First-principles data

r2SCAN+U+rVV10 predicts that molybdenum tribromide (No. 193) (at 600 K) has a median group velocity of heat-carrying phonons along the direction of lowest thermal conductivity of 0.90 km s⁻¹ and a median lifetime of the phonons responsible for heat conduction along the hardest heat-flow direction of 3.5 ps.